Formula, Symmetry, Case, Method, Electronic density of states near the Fermi level (within about 0.4 eV) [states/eV per atom]
tetragonal Mg₃Ru, "I4/mmm, No. 139", -, r²SCAN+SOC, 0.541
hexagonal La₆CoZn₂, "P-62m, No. 189", "substitutional Al impurity at the Zn site, 1 in every 6 substituted", BEEF-vdW, 1.299